Task: estimate the GGA-PBEsol result for tetragonal Sr4Mg3Al (P4/mmm).
Answer: DOS within ~0.4 eV of E_F 0.778 states/eV per atom

Q: What does HSE06 give for tetragonal ZrRu2Ge2 (I4/mmm)?
A: The DOS within ~0.4 eV of E_F is 0.280 states/eV per atom, the Voigt–Reuss–Hill shear modulus is 71.41 GPa, the polycrystalline Young's modulus (Hill) is 190.3 GPa, the elastic constant C11 is 279.1 GPa, the elastic constant C12 is 149.3 GPa and the elastic constant C13 is 134.9 GPa.

Task: estimate the GGA-PBEsol result for orthorhombic ZrNbSb (Pnma).
Answer: DOS within ~0.4 eV of E_F 0.495 states/eV per atom

Q: What does GGA-PBEsol give for the neutral point defect O_i in triclinic Zr3TiNb2N6 (P1) (supercell size: 24 atoms)?
A: The DOS within ~0.4 eV of E_F is 0.333 states/eV per atom.

Task: estimate the HSE06 result for the point defect Bi_Ru in cubic Sr2TiRuO6 (Fm-3m) (1-in-4 replacement).
Answer: DOS within ~0.4 eV of E_F 0.007 states/eV per atom, net spin magnetization integrated over the cell 7 Bohr magnetons and largest atomic spin magnetic moment 1.649 Bohr magnetons

Task: estimate the r²SCAN+rVV10 result for a neutral V vacancy in YMnVSi2 (I-4m2) (25-atom cell) (remark: doubtful).
Answer: DOS within ~0.4 eV of E_F 0.429 states/eV per atom, spin polarization around the Fermi energy -14.84 %, net spin magnetization integrated over the cell 6.715 Bohr magnetons and largest atomic spin magnetic moment 3.264 Bohr magnetons

Task: estimate the mBEEF result for a neutral Sc-on-Ru antisite in K2ScRuO6 (Fm-3m) (40-atom cell).
Answer: DOS within ~0.4 eV of E_F 0.526 states/eV per atom

Task: estimate the HSE06 result for the point defect C_B in CrB-type MnB (doped with 8.33% carbon).
Answer: DOS within ~0.4 eV of E_F 0.266 states/eV per atom, spin polarization around the Fermi energy -18.49 %, net spin magnetization integrated over the cell 35.7 Bohr magnetons and largest atomic spin magnetic moment 3.263 Bohr magnetons

Task: estimate the LDA result for the point defect Y_U in AuCu3-type UTl3 (1-in-8 replacement).
Answer: DOS within ~0.4 eV of E_F 1.624 states/eV per atom, spin polarization around the Fermi energy 7.23 %, net spin magnetization integrated over the cell 3.231 Bohr magnetons and largest atomic spin magnetic moment 2.483 Bohr magnetons

Task: estimate the LDA result for Ni substituting for Pt (6-fold site) in Pt3Se4 (I41/amd) (1 in 12).
Answer: DOS within ~0.4 eV of E_F 0.394 states/eV per atom

Q: What does GGA-PBEsol give for the neutral point defect Va_C (next to 4 Hf and 2 Zr) in tetragonal HfZr4C5 (I4/mmm) (supercell size: 50 atoms)?
A: The DOS within ~0.4 eV of E_F is 0.162 states/eV per atom.

Q: What does GGA-PBEsol give for monoclinic Au2AgZn4 (C2/m)?
A: The DOS within ~0.4 eV of E_F is 0.251 states/eV per atom.